Simulation summary

compound	space group	functional	result
Li4AgCrCl8	Cmmm	r2SCAN+U shifted to the HSE06 gap	refractive index na at 589 nm 1.84; n (E ∥ b, λ = 589 nm) 1.85; RI at 589 nm (along c) 1.87
Ca3SnCl8	R-3m	r2SCAN+rVV10 shifted to the HSE06 gap	ordinary index no at 589 nm (E ⊥ c) 1.88; RI at 589 nm (along c) 1.80